DFT results

am-SiO2 with a surface OH concentration of 4.1 per nm², C atom (in a molecule with no bond to the surface; bonded to 2 H, N and C) of intact adsorbed HNEtMe, coverage 0.69 per nm²
functional: r2SCAN on r2SCAN+rVV10 geometries
remark: one small patch, and a learned potential made the glass; the surface is metastable, as it has a lower form; at best metastable, as a reacted form is lower
ground-state Bader charge of C: 0.36 e
Q_Bader of C (final state, incl. core-hole charge): -0.77 e
core-hole-induced increase in the adsorbate's Bader electron count (overestimates CT): 0.08

unpassivated germanium (100) in the p(2×2) tilted-dimer structure, C atom (in C5H5; bonded to H and 2 C; C-C 1.41 to 1.45 Å; one of 2 alike) of the adsorbed product of the step MgCp2 → Mg(C5H5)* + C5H5*, coverage 0.78 per nm²
functional: r2SCAN on r2SCAN+rVV10 geometries
remark: the product may have lower forms
ground-state Bader charge of C: -0.19 e
Q_Bader of C (final state, incl. core-hole charge): -1.27 e
core-hole-induced increase in the adsorbate's Bader electron count (overestimates CT): 0.43
range of initial-state C 1s core-level shifts among like atoms (max − min): 0.16 eV

orthorhombic Hf0.5Zr0.5O2 between TiN(111) electrodes with 5.6 more O per nm², added C atom (bonded to 6 Ti at 2.05 to 2.10 Å; 1.1 Å into the electrode from the electrode's outer plane that the polarization points towards) at C on N's site (1.1 Å into the electrode from the electrode's outer plane that the polarization points towards) in a stack
functional: DFT-r2SCAN
remark: one small model of the interface; the oxide has a head-to-head domain wall
ground-state Bader charge of C: -2.06 e

hydroxylated α-Al2O3(0001) surface with 15.3 bridging OH groups per nm², C atom (bonded to 3 H and Al; C-Al 2.03 Å) of intact adsorbed Al2Me6, coverage 0.73 per nm²
functional: r2SCAN on r2SCAN+rVV10 geometries
remark: partly dissociated, with a bond stretched by over 18%
ground-state Bader charge of C: -0.78 e
Q_Bader of C (final state, incl. core-hole charge): -1.45 e
core-hole-induced increase in the adsorbate's Bader electron count (overestimates CT): 0.08